Calculated properties

MgZnCdGe3As6 (space group P1); HSE12s; MgZn2Ge3As6–MgCd2Ge3As6 mixing energy (C2 endmembers as reference) 3.707 meV atom⁻¹